With r2SCAN+U, we obtain for Mo2O5 [P-1] a highest magnetic moment on any atom of 1.50 Bohr magnetons, a volume magnetization μ_0M of 0.00 T and an energy gain of the FM state over the most stable alternative spin configuration of -5 meV per magnetic atom.

Calculations on Mn3Ga2Ge [Amm2] with DFT-r2SCAN (remark: the magnetic order is undecided) yield a highest magnetic moment on any atom of 3.10 Bohr magnetons, a volume magnetization μ_0M of 0.00 T, a modulus of the electron spin polarization P(E_F) of 0.00 % and an energy gain of the FM state over the most stable alternative spin configuration of -78 meV per magnetic atom.

Calculations on GeVF5 [C2/c] with r2SCAN+U (remark: the magnetic order is undecided) yield a highest magnetic moment on any atom of 1.52 Bohr magnetons, a volume magnetization μ_0M of 0.24 T and an energy gain of the FM state over the most stable alternative spin configuration of 0.0 meV per magnetic atom.

With DFT-PBEsol, we obtain for MnNbN [P4/nmm] a highest magnetic moment on any atom of 0.92 Bohr magnetons, a volume magnetization μ_0M of 0.00 T, a modulus of the electron spin polarization P(E_F) of 0.00 % and an energy gain of the FM state over the most stable alternative spin configuration of -7 meV per magnetic atom.

Calculations on CoHfS3 [R-3] with r2SCAN+rVV10 yield a highest magnetic moment on any atom of 2.39 Bohr magnetons, a volume magnetization μ_0M of 0.00 T and an energy gain of the FM state over the most stable alternative spin configuration of -39 meV per magnetic atom.

Calculations on Fe4In4Th8As3PO20 [P4mm] with DFT-r2SCAN yield a highest magnetic moment on any atom of 2.86 Bohr magnetons, a volume magnetization μ_0M of 0.00 T, a modulus of the electron spin polarization P(E_F) of 0.00 % and an energy gain of the FM state over the most stable alternative spin configuration of -111 meV per magnetic atom.

With r2SCAN+U, we obtain for Ni2Al6O11 [P-3] a highest magnetic moment on any atom of 1.64 Bohr magnetons, a volume magnetization μ_0M of 0.00 T and an energy gain of the FM state over the most stable alternative spin configuration of -66 meV per magnetic atom.

With r2SCAN+U, we obtain for LuCr2Mo5O12 [P1] (remark: the magnetic order is undecided) a highest magnetic moment on any atom of 2.45 Bohr magnetons, a volume magnetization μ_0M of 0.15 T and an energy gain of the FM state over the most stable alternative spin configuration of -134 meV per magnetic atom.

With r2SCAN+rVV10, we obtain for LaRuF7 [P-1] (remark: the magnetic order is undecided) a highest magnetic moment on any atom of 1.13 Bohr magnetons, a volume magnetization μ_0M of 0.00 T and an energy gain of the FM state over the most stable alternative spin configuration of 0.0 meV per magnetic atom.

Calculations on Rb6NiPd2Cr6Te12 [Fmmm] with r2SCAN+rVV10 yield a highest magnetic moment on any atom of 3.53 Bohr magnetons, a volume magnetization μ_0M of 0.00 T and an energy gain of the FM state over the most stable alternative spin configuration of -62 meV per magnetic atom.

Calculations on NiVTeS3 [P3m1] with r2SCAN+rVV10 (remark: the magnetic order is undecided) yield a highest magnetic moment on any atom of 1.25 Bohr magnetons, a volume magnetization μ_0M of 0.00 T, a modulus of the electron spin polarization P(E_F) of 0.00 % and an energy gain of the FM state over the most stable alternative spin configuration of -1 meV per magnetic atom.

With DFT-r2SCAN, we obtain for Ca6NbO8 [Fm-3m] a highest magnetic moment on any atom of 0.43 Bohr magnetons, a volume magnetization μ_0M of 0.00 T and an energy gain of the FM state over the most stable alternative spin configuration of -1 meV per magnetic atom.

With DFT-r2SCAN, we obtain for SrMn2Ge [P4/nmm] a highest magnetic moment on any atom of 4.03 Bohr magnetons, a volume magnetization μ_0M of 0.24 T, a modulus of the electron spin polarization P(E_F) of 41 % and an energy gain of the FM state over the most stable alternative spin configuration of -215 meV per magnetic atom.

With r2SCAN+rVV10, we obtain for Al2TiS4 [P31m] a highest magnetic moment on any atom of 0.73 Bohr magnetons, a volume magnetization μ_0M of 0.00 T and an energy gain of the FM state over the most stable alternative spin configuration of -9 meV per magnetic atom.

Calculations on NaRuO3 [Pnma] with DFT-r2SCAN yield a highest magnetic moment on any atom of 1.29 Bohr magnetons, a volume magnetization μ_0M of 0.00 T and an energy gain of the FM state over the most stable alternative spin configuration of -151 meV per magnetic atom.

Calculations on BaOs2O6 [P-31m] with DFT-HSE06 yield a highest magnetic moment on any atom of 1.33 Bohr magnetons, a volume magnetization μ_0M of 0.00 T and an energy gain of the FM state over the most stable alternative spin configuration of -192 meV per magnetic atom.

With DFT-r2SCAN, we obtain for LiAlCr4S8 [F-43m] a highest magnetic moment on any atom of 2.74 Bohr magnetons, a volume magnetization μ_0M of 0.00 T and an energy gain of the FM state over the most stable alternative spin configuration of -4 meV per magnetic atom.

With DFT-r2SCAN, we obtain for HfVFeC [I4mm] a highest magnetic moment on any atom of 2.16 Bohr magnetons, a volume magnetization μ_0M of 0.15 T and a modulus of the electron spin polarization P(E_F) of 22 %.

With r2SCANh, we obtain for hexagonal FeInO3 [P63/mmc] a highest magnetic moment on any atom of 3.82 Bohr magnetons, a volume magnetization μ_0M of 0.00 T and an energy gain of the FM state over the most stable alternative spin configuration of -204 meV per magnetic atom.

Calculations on BaV2O5(OH) [Pm] with r2SCAN+U yield a highest magnetic moment on any atom of 0.73 Bohr magnetons and a volume magnetization μ_0M of 0.09 T.

Calculations on PtC [P1] with r2SCAN+rVV10 (remark: the magnetic order is undecided) yield a highest magnetic moment on any atom of 0.33 Bohr magnetons, a volume magnetization μ_0M of 0.04 T, a modulus of the electron spin polarization P(E_F) of 3 % and an energy gain of the FM state over the most stable alternative spin configuration of 0.0 meV per magnetic atom.

With r2SCAN+U+rVV10, we obtain for Cr2(CO3)3 [P-3c1] a highest magnetic moment on any atom of 2.39 Bohr magnetons, a volume magnetization μ_0M of 0.00 T and an energy gain of the FM state over the most stable alternative spin configuration of -1.4 meV per magnetic atom.

Calculations on Sc3WO6 [Ia-3] with r2SCAN+U yield a highest magnetic moment on any atom of 1.51 Bohr magnetons, a volume magnetization μ_0M of 0.00 T and an energy gain of the FM state over the most stable alternative spin configuration of -10 meV per magnetic atom.

Calculations on Li5Cr6O12 [C2/c] with r2SCAN+U (remark: the magnetic order is undecided) yield a highest magnetic moment on any atom of 2.38 Bohr magnetons, a volume magnetization μ_0M of 0.00 T, a modulus of the electron spin polarization P(E_F) of 0.00 % and an energy gain of the FM state over the most stable alternative spin configuration of -27 meV per magnetic atom.